| formula | space group | system | functional | B0 [GPa] |
|---|---|---|---|---|
| MgAuIn | P-62m | - | r2SCAN+rVV10 | 81 |
| TbFeAl | Amm2 | - | r2SCAN | 81 |
| CaSn2As2 | #166 | - | r2SCAN+rVV10 | 50 |
| PdAuO2 | #12 | - | r2SCAN | 125 |
| Pd2AuTe6 | #162 | - | r2SCAN+rVV10 | 65 |
| Sc2Mn3Si | #194 | treated as non-magnetic | r2SCAN | 169 |
| Ag4TeSe2 | #1 | - | r2SCAN+rVV10 | 51 |
| CuSCN | P63mc | - | r2SCAN | 53 |
| manganese ferrocyanide | #162 | - | r2SCAN | 72 |
| Sn2Te3 | #166 | - | r2SCAN+rVV10 | 34 |
| HoNiGe3 | #65 | - | r2SCAN | 109 |
| dysprosium cobaltite | #62 | - | r2SCAN | 225 |
| In3PS3 | Pmn21 | - | r2SCAN+rVV10 | 33 |
| Heusler Co2TiAl | #225 | - | r2SCAN | 173 |
| ZnPSeS2 | #12 | - | r2SCAN+D4 | 32 |
| TaNi2Se2S | P21/m | - | r2SCAN+rVV10 | 46 |
| RbC4O4N3H2 | P21/c | - | r2SCAN | 18 |
| CdZr(AsO4)2 | #119 | - | r2SCAN+rVV10 | 165 |
| TiVO4 | #12 | - | r2SCAN | 179 |
| Li2ZrI6 | #162 | - | r2SCAN+rVV10 | 15 |
| beta-barium tetraborate | - | - | r2SCAN | 174 |
| ScPdIn2 | #139 | - | r2SCAN | 84 |
| Ni5Se8 | #216 | - | r2SCAN+rVV10 | 75 |
| TiCr3Ge2C2 | P3m1 | - | PBEsol | 202 |
| Ti2AlGe3 | #38 | - | r2SCAN | 120 |
| MnCd4In8Sn3As16 | I-4m2 | - | r2SCAN+rVV10 | 58 |
| Bi2SeS2 | #166 | - | r2SCAN+D4 | 32 |
| Pr2Ir3Al | P63/mmc | - | r2SCAN | 159 |
| Al2CTe | #122 | - | r2SCAN+rVV10 | 98 |
| Ho4In3 | #148 | - | r2SCAN+rVV10 | 64 |
| Ca16Mg7MoBi16 | #1 | - | r2SCAN+rVV10 | 34 |
| TaBSe | R-3m | - | r2SCAN+rVV10 | 79 |